Simulation summary

Task: estimate the r²SCAN+rVV10 result for AgGaS<sub>4</sub>Zn<sub>2</sub> in No. 121.
Answer: rigidity modulus 27 GPa and elastic modulus 74 GPa

Task: estimate the r²SCAN+rVV10 result for Hf3GeO8 in I-42m.
Answer: rigidity modulus 61 GPa and elastic modulus 167 GPa

Task: estimate the r²SCAN+rVV10 result for NaHoCl4 in P2/c.
Answer: rigidity modulus 11 GPa and elastic modulus 28 GPa

Task: estimate the r²SCAN+rVV10 result for AgCuGeTe<sub>4</sub>Zn in No. 82.
Answer: rigidity modulus 21 GPa and elastic modulus 57 GPa

Task: estimate the r²SCAN result for nantokite (copper(I) chloride).
Answer: rigidity modulus 9 GPa and elastic modulus 26 GPa
As measured, it has a shear modulus of 8.9 GPa and a Young's modulus of 24.8 GPa.

Q: What does r²SCAN give for ThNb2C2 in C2/c?
A: The rigidity modulus is 56 GPa and the elastic modulus is 152 GPa.

Task: estimate the r²SCAN+rVV10 result for CaPb<sub>3</sub>Te<sub>4</sub> in No. 65.
Answer: rigidity modulus 26 GPa and elastic modulus 65 GPa

Q: What does r²SCAN give for Ru<sub>5</sub>Si<sub>4</sub>Zn in No. 123?
A: The rigidity modulus is 94 GPa and the elastic modulus is 250 GPa.

Task: estimate the r²SCAN result for GeSiTi in No. 63.
Answer: rigidity modulus 95 GPa and elastic modulus 227 GPa

Task: estimate the r²SCAN+rVV10 result for BeSb<sub>2</sub>Sn in No. 122.
Answer: rigidity modulus 35 GPa and elastic modulus 86 GPa

Q: What does r²SCAN give for Co<sub>3</sub>Lu<sub>2</sub>Ru in No. 166 (no spin)?
A: The rigidity modulus is 56.3 GPa and the elastic modulus is 152 GPa.

Task: estimate the r²SCAN+rVV10 result for Ca2Ni3O8 in C2/m.
Answer: rigidity modulus 60 GPa and elastic modulus 159 GPa

Task: estimate the r²SCAN result for orthorhombic vanadium(III) phosphate in No. 63.
Answer: rigidity modulus 70 GPa and elastic modulus 175 GPa

Task: estimate the r²SCAN+rVV10 result for cubic potassium hexachlorostannate in No. 225.
Answer: rigidity modulus 10 GPa and elastic modulus 26 GPa

Q: What does r²SCAN give for CsCl-type AlY?
A: The rigidity modulus is 38.2 GPa and the elastic modulus is 96 GPa.

Q: What does r²SCAN give for Cr2C in Pbcn?
A: The rigidity modulus is 108 GPa and the elastic modulus is 258 GPa.

Q: What does r²SCAN give for CaGeTe<sub>2</sub> in No. 166?
A: The rigidity modulus is 30 GPa and the elastic modulus is 74 GPa.

Q: What does r²SCAN give for δ-hafnium nitride?
A: The rigidity modulus is 164.3 GPa and the elastic modulus is 413 GPa.
In experiments on it, the shear modulus is 141 GPa (isotropic average) and the Young's modulus is 498 GPa (rock salt, orientation average from single-crystal elastic constants).

Q: What does r²SCAN give for Sc12Co6Te in Im-3?
A: The rigidity modulus is 35 GPa and the elastic modulus is 90 GPa.

Q: What does r²SCAN give for LaRhGe2 in Cmcm?
A: The rigidity modulus is 43 GPa and the elastic modulus is 113 GPa.

Q: What does r²SCAN give for Y4MnGa12 in Im-3m?
A: The rigidity modulus is 54 GPa and the elastic modulus is 132 GPa.

Task: estimate the r²SCAN result for Ge<sub>4</sub>Mn<sub>12</sub>N<sub>3</sub> in No. 83.
Answer: rigidity modulus 48 GPa and elastic modulus 122 GPa

Q: What does r²SCAN give for TlI in Fm-3m?
A: The rigidity modulus is 6 GPa and the elastic modulus is 17 GPa.

Q: What does r²SCAN give for IrSiTi in No. 62?
A: The rigidity modulus is 112 GPa and the elastic modulus is 288 GPa.